ZnO in P63mc, Cd on Zn's site at the perfect basal screw dislocation, Burgers vector 1/3⟨11-20⟩, line along ⟨11-20⟩, core structure: shuffle set, in the middle of a six-membered ring, one defect per 12.9 Å of line | r2SCAN meta-GGA | dNN(Cd), bulk, q = 0: 2.16 Å | q_Löwdin(Cd), bulk, defect charge 0: 1.44 e | relaxation volume Ω_rel in the bulk for charge state 0: 7.5 Å3